Computed values

- U3Si in No. 139, starting from orthorhombic Fmmm: PBEsol+SOC (remark: doubtful: it includes the strain energy of another functional's geometry) formation energy -0.25 eV per atom [experiment: U3Si (I4/mcm): formation enthalpy -22 kcal/mol (298 K)]
- Cd3ZnTe4 in No. 160: GGA-PBEsol formation energy -0.37 eV per atom
- Ga4BSbAs4 in No. 44: SCAN (remark: doubtful: it includes the strain energy of another functional's geometry) formation energy -0.16 eV per atom
- CaMg2CdTe3Se in No. 1: HSE06 hybrid DFT formation energy -1.08 eV per atom
- ScFeSi in No. 62: OFR2 (remark: doubtful: it includes the strain energy of another functional's geometry) formation energy -0.65 eV per atom
- Pb5Si10C in No. 156: SCAN (remark: doubtful: it includes the strain energy of another functional's geometry) formation energy 0.45 eV per atom
- Y2CoPtGa4Al8 in No. 139: GGA-PBEsol formation energy -0.57 eV per atom
- Fr3CuAg2Sb2 in C2/m: GGA-PBEsol formation energy -0.21 eV per atom
- Ag2ZrSSe2 in Cmc21: GGA-PBEsol formation energy -0.62 eV per atom
- Fe4Co4SiGe3 in No. 9: PET-OMat-S (machine-learned potential) formation energy -0.19 eV per atom
- HfTaV2C4 in No. 12: SCAN (remark: doubtful: it includes the strain energy of another functional's geometry) formation energy -0.67 eV per atom
- Nb2Co2Al in No. 71: DFT-LDA formation energy -0.30 eV per atom
- C4I2F6Te in C2/c: AM05 (remark: doubtful: it includes the strain energy of another functional's geometry) formation energy -0.68 eV per atom
- Cr2P in No. 225: GGA-PBEsol formation energy -0.09 eV per atom
- Mg2ZrSnN4 in No. 10: PET-OMat-S (machine-learned potential) formation energy -0.83 eV per atom
- ScAgSe2 in No. 113: GGA-PBEsol formation energy -1.08 eV per atom
- W2TiMoTe8 in No. 25: HSE06 hybrid DFT (remark: doubtful: it includes the strain energy of another functional's geometry) formation energy -0.29 eV per atom
- TaNb3Pt2Si4 in No. 8: GGA-PBEsol formation energy -0.77 eV per atom
- HfW4Si3C8 in P3m1: BLYP (remark: doubtful: it includes the strain energy of another functional's geometry) formation energy 0.16 eV per atom
- Ga7P5Sb2 in No. 160: GGA-PBEsol formation energy -0.25 eV per atom
- ZnSe in No. 194: GGA-PBEsol formation energy -0.40 eV per atom [experiment: ZnSe (F-43m): formation enthalpy -163 kJ/mol (298 K)]
- BaLa2CdS5 in No. 140: PET-OMat-S (machine-learned potential) formation energy -1.79 eV per atom
- As2O5 in No. 15: GGA-PBEsol formation energy -1.09 eV per atom [experiment: As2O5 (P212121): formation enthalpy -221.1 kcal/mol, or -1.37 eV/atom (298 K)]
- Nb4Te7Se in No. 8: r2SCAN+rVV10 formation energy -0.58 eV per atom
- MnRu2Li in No. 225: MACE-MPA-0 (machine-learned potential) (remark: not the ground state) formation energy 0.12 eV per atom
- Sc6C in P-31m: PET-OMAD-S (machine-learned potential) formation energy -0.17 eV per atom
- LaSc3Se6 in No. 44: r2SCAN meta-GGA formation energy -1.92 eV per atom
- Mg2AgO6I in No. 146: SCAN (remark: doubtful: it includes the strain energy of another functional's geometry) formation energy -1.48 eV per atom
- AlGaTe2 in Cm: SevenNet-l3i5+D3(BJ) (machine-learned potential) formation energy -0.32 eV per atom
- Pt4NiCuGa2 in No. 123: DFT-LDA (remark: doubtful: it includes the strain energy of another functional's geometry) formation energy -0.42 eV per atom
- TiNb4Mo5 in No. 123: r2SCAN meta-GGA formation energy -0.11 eV per atom
- LaPdGa in No. 187: HSE06 hybrid DFT (remark: doubtful: it includes the strain energy of another functional's geometry) formation energy -0.95 eV per atom